First-principles data

the gas-phase reaction Ir(MeCp)(C4H6) → Ir(MeCp) + butadiene, C4H6: butadiene by ωB97M(2)//PBE0-D3(BJ) (remark: not checked against measurements) → bond dissociation enthalpy at 298 K 493.7 kJ mol⁻¹
gas-phase dissociative electron attachment e⁻ + Nb(NtBu)F2 → Nb(NtBu)F + F⁻ by B2GP-PLYP-D3(BJ)//ωB97X-D3(BJ) (remark: not checked against measurements) → E_th (thermochemical, 0 K) 3.09 eV
neutral Ga atom interacting with a neutral Hg atom in vacuum, zero of energy at infinitely separated atoms, lowest electronic state obtained by scalar-relativistic LDA (remark: not checked against measurements) → interaction energy at a separation of 0.35 Å 8576.3 eV, interaction energy at a separation of 0.4 Å 5880.0 eV, interaction energy at a separation of 0.45 Å 4155.6 eV, interaction energy at a separation of 0.5 Å 2978.6 eV, interaction energy at a separation of 0.6 Å 1564.5 eV, interaction energy at a separation of 0.7 Å 875.3 eV
α-quartz silica (P3221), iridium at an interstitial site, spin-polarized, total moment 2 μB at charge state +1 and 1 μB at charge state 0, not the lowest-energy structure but a metastable one at charge state +1 by HISS (remark: such values missed their lab check) → vertical emission energy for radiative electron capture at charge state +1 1.99 eV, vertical photoionisation energy for electron release from charge state 0 5.99 eV, vertical emission energy for radiative capture of a hole by the defect in charge state 0 2.98 eV, vertical photoionisation energy for hole release from charge state +1 6.99 eV
Ge-substituted anatase TiO2 (1 Ge on Ti sites per 8 formula units), P-42m symmetry, no external stress, undistorted anatase cell axes, a ≤ b by PBEsol on r²SCAN+rVV10 geometries (remark: this method missed its lab check) → high-frequency dielectric constant along a 6.46, relative permittivity at optical frequencies for E ∥ b 6.46, high-frequency relative permittivity parallel to the c axis 6.08
clean (111) surface of copper, (diisopropylamino)silane adsorbed on a full inhibitor layer of butanethiol (bound by BuSH → C4H9S* + ½ H2; 6.1 per nm²), simulation cell cross-section 1.48 nm² by r²SCAN+rVV10 (remark: not checked against measurements) → energy of molecular adsorption, with negative values meaning bound -0.36 eV
a-InGaZnO (In:Ga:Zn = 5:1:6), O atom (bonded to 3 In at 2.03 to 2.09 Å), defect-free, melt-quenched sample 4 by LAK on r²SCAN geometries (remark: such values missed their lab check; a learned potential made the glass) → ¹⁷O QCC (C_Q) 3.16 MHz
the reaction Mo((CH3)3CN)2(N(CH3)2)(NH2)* + H* → Mo((CH3)3CN)2(NH2)* + HN(CH3)2* on Mo/N-terminated β-Mo2N(001) by harmonic transition-state theory on optB88-vdW//rev-vdW-DF2 (remark: the same calculation in rev-vdW-DF2 missed its lab check on barriers; the program warned about an electronic state; the saddle is only one stage's, and another may be higher; DFT didn't follow the whole path) → common logarithm of the rate constant of the forward reaction in s⁻¹ per site, at 200 °C and unit coverages -4.9, common logarithm of the rate constant of the forward reaction in s⁻¹ per site, at 300 °C and unit coverages -1.8, common logarithm of the rate constant of the forward reaction in s⁻¹ per site, at 400 °C and unit coverages 0.5, log10 of the reverse rate constant in s⁻¹ at 300 °C, per site at unit coverages 4.8
β-Si3N4(0001) with 6.0 NH2 and 6.0 NH per nm², band of the Si-N stretch of NH2 bonded to Si (mixed with the motion of the slab's own bonds; one mode per cell) at the reacting site after the step N-H* + Hf(NEtMe)4 → N-Hf(NEtMe)3* + HNEtMe, 1.5 nm² cell by GGA-PBEsol (remark: not checked against measurements; the product may have lower forms; rough, from few k-points) → IR band intensity per simulation cell (sum over both field directions parallel to the surface) 190 km/mol
adsorbed BCl2 on Ru(0001) with preadsorbed B at 23.6 atoms/nm², cell cross-section 1.02 nm^2 by rev-vdW-DF2 (remark: this method missed its lab check on clean surfaces; an adsorbed state may be short-lived; the layer has a lower arrangement that the search missed; the search may have missed a lower arrangement of the layer) → change in adsorption energy relative to the clean surface (positive = weaker binding) 0.23 eV
gas-phase dissociation Si(CH2Ph)(OMe)3 → Si(CH2Ph)(OMe)2 + OCH3 by r²SCAN-D4//ωB97X-D3(BJ) (remark: not checked against measurements) → bond dissociation energy (BDE) at 0 K 4.88 eV
calcium- and zirconium-codoped wurtzite AlN, with 4.17% and 4.17% of cation sites occupied, respectively, fully relaxed, one Al44Ca2Zr2N48 SQS, lowest unconstrained polarization switching pathway found for 48 f.u. by GGA-PBEsol (remark: not checked against measurements) → ferroelectric switching energy barrier 79.9 meV per formula unit
neutral Cd atom interacting with a neutral Bi atom in vacuum, lowest-energy electronic solution found, classical scattering integral over the repulsive part of the pair potential, energy as E_CM by scalar-relativistic CCSD(T) (remark: not checked against measurements) → cross section for momentum transfer at an energy of 100 eV 5.89 Å², cross section for momentum transfer at an energy of 300 eV 3.92 Å²
amorphous In-Ga-Zn oxide (In:Ga:Zn = 1:1:2), O atom (bonded to 1 In, 2 Ga and 1 Zn at 1.86 to 2.39 Å), defect-free, quenched sample 1 by r²SCAN (remark: such values missed their lab check; a learned potential made the glass) → ¹⁷O QCC (C_Q) -2.70 MHz, EFG tensor asymmetry 0.88
4H-silicon carbide (P63mc), boron at an interstitial site, 4H polytype, charge +2, spin 1/2, about C3v symmetry, nucleus: Si with 4 C at 1.88 to 1.91 Å, 3.93 Å from the atom with the most spin, mean of 3 alike by HSE (remark: the isotropic part lacks core polarization) → ²⁹Si isotropic hf coupling (A_xx + A_yy + A_zz)/3 -6.79 MHz, A_dip(²⁹Si) (A∥ = A_iso + 2A_dip) -0.37 MHz
CH2 adsorbate on NiSi2(111), Si-terminated by rev-vdW-DF2 → q_Bader(ads) -0.89 e, ΔΦ upon adsorption (1 adsorbate per 1.15 nm²) -0.06 eV, highest-frequency harmonic mode of the adsorbate 3058 cm⁻¹
m-hafnium oxide, boron at an interstitial site, spin-polarized, total moment 1 μB at charge state +2 and 0 μB at charge state +1, not the lowest-energy structure but a metastable one at charge state +1 by DD-r²SCAN (remark: one charge is never the lowest (negative U)) → charge-state transition level (+2/+1) referenced to the VBM 4.23 eV, charge-state transition level (+2/+1) under the CBM 2.35 eV
Si(111) with one H on each top Si atom, etch step H(g) → H (on the site's own Si), with the surface's Si-Si (the named bond) parted, which frees SiH2(OH)2 (the first reaction of H• near the Si-Si back bond of (*Si)SiH(OH)2), 1.15 nm^2 surface supercell by rev-vdW-DF2//r²SCAN+rVV10 (remark: not checked against measurements; its electronic state is in doubt) → reaction energy from the separated reactants to the product -1.35 eV
gaseous SiClBrI2⁺, doublet, rearranged, cation of: bromochlorodiiodosilane by ωB97X-D3(BJ) → Si–Cl separation 1.982 Å, Si–Br separation 2.133 Å, minimum internuclear distance r_min(Si–I) 2.435 Å
wurtzite GaN with 41.7% Gd on the cation sublattice, σ = 0, monodomain, single SQS configuration, Ga28Gd20N48 by r²SCAN (remark: the same calculation in r2SCAN+rVV10 missed its lab check) → piezoelectric strain coefficient d33 17.4 pm/V, piezoelectric strain coefficient d31 -8.1 pm/V, piezoelectric strain coefficient d15 -6.8 pm/V, effective d33,f of a film clamped by its substrate, along c 8.16 pm/V
the third intermediate in the aqueous cleavage of the Si-N bond of Si(OH)2-NH in the ring Si(OH)2NH(SiH2NH)3 (a cluster model of silicon nitride) by HF2⁻, 3 further explicit waters, etchant at 1 mol/L, associative path; at this point: adduct by B3LYP-D4/C-PCM → length of the Si–N bond to the leaving group 2.010 Å, internuclear separation R(Si–F) of the new bond 1.735 Å, angle between the newly bound group and the leaving group at the reaction center 176 °
CHCHCHC(ads) → CCHCHC(ads) + H(ads) on the W(110) surface by optB88-vdW//rev-vdW-DF2 (remark: not checked against measurements) → energy change of the surface reaction, each species adsorbed on its own -0.36 eV
pristine molybdenum (110) substrate, Br atom (bonded to Hf, and to Mo of the surface; one of 2 alike) of intact adsorbed HfBr4, surface coverage 0.89 nm⁻² by RPBE ΔSCF on r²SCAN+rVV10 geometries (remark: not checked against measurements; partly dissociated, with a bond stretched by over 18%) → ΔE_B(Br 3d5/2) relative to Hf-bonded Br in HfBr4 gas with the surface's pre-adsorption work function added -2.08 eV
the gas-phase reaction Hf(CH3)2Cp2 + SiH(OSiH3)3 → HfH(CH3)2Cp + Si(OSiH3)3(cyclo[CHCHCHCHCH]), second reactant: a molecular model of a hydride; surface modeled: silica by PW6B95-D3(BJ)//ωB97X-D3(BJ) (remark: not checked against measurements) → molar reaction enthalpy Δ_rH at T = 298 K 179.2 kJ mol⁻¹
Al/Ir-terminated IrAl(110) with one Al atom 4.4 Å below the surface replaced by H, H sits at the side of the vacancy, whose formation is included by rev-vdW-DF2 (remark: this method missed its lab check on pure metals) → substitution energy (H taken from gaseous ½ H2, Al returned to solid Al) 2.80 eV
near-interface Ge dangling bond with three Ge back-bonds at GeO2/Ge(001) in model 2, 0.0 Å from interface 2 on the Ge side by HSE (remark: one site in one model; this method failed its lab check on Si and SiC) → effective correlation energy U_eff at charge state 0 0.39 eV
cobalt (P63/mmc) by r²SCAN on rescaled PBEsol geometries (remark: not checked against measurements) → area-normalized bulk ballistic conductance G_bal/A along [0001] at 300 K 1.37 ×10¹⁵ S/m²
amorphous In-Ga-Zn oxide (In:Ga:Zn = 1:3:6), O atom (bonded to 2 Ga and 2 Zn; 2.62 Å from the defect) at an O vacancy (charge +2; the missing O was bonded to 1 Ga and 3 Zn; nearest metals Zn at 2.1 Å, Zn at 2.4 Å, Ga at 2.5 Å, Ga at 2.9 Å and Zn at 3.2 Å) by LAK on r²SCAN geometries (remark: such values missed their lab check; a learned potential made the glass; the structure isn't a minimum in HSE06; includes a lasting rearrangement of the glass) → ¹⁷O QCC (C_Q) 3.30 MHz
ligand substitution in water ([Au(H2O)2]⁺ + C3H4N2 ⇄ [Au(C3H4N2)(H2O)]⁺ + H2O), ligand, in any protonation state: imidazole by PBE0-D3(BJ)/SMD//B3LYP-D4 with no outer waters (remark: the same calculation in ωB97M-V/SMD missed its lab check; the method's mean absolute error on like measurements is 8.8 log units) → log10 of the stability constant at 25 °C 14.9
the reaction SiCl2SiCl3* → SiCl3* + SiCl2* on Si-terminated tetragonal MoSi2(112) precovered with 3.2 CH per nm², 1.24 nm² cell by optB88-vdW//rev-vdW-DF2 (remark: the same calculation in rev-vdW-DF2 missed its lab check on clean surfaces' barriers; the barrier may be too high, as the path starts above the reactants' lowest state; the surface itself rearranges) → activation energy from the adsorbed reactant 0.95 eV
h-BN (P63/mmc), Cl on N's site, with the pure elements as reservoirs by rev-vdW-DF2 with HSE06 band edges (remark: not converged with the cell's size; not checked against measurements) → energy of defect formation with the Fermi level at the gap centre 6.71 eV, equilibrium charge state for a mid-gap Fermi level 0.00 e
InGaZnO4 (amorphous, low density, 4.75 g/cm³), O atom (neighbours Ga at 1.82 Å (which has 4 O), Zn at 1.94 Å (4 O), In at 2.04 Å (4 O)), pristine, quenched model 2, 1 eV broadening, energies calibrated against the measured ZnO peak by LAK with a full core hole on r²SCAN geometries (remark: not checked against measurements; a learned potential made the glass) → O K-edge XANES peak height (absolute cross section, peak 1 of 2) 1.11 Mb, O K-edge absorption cross section at the 2nd of 2 peaks 0.48 Mb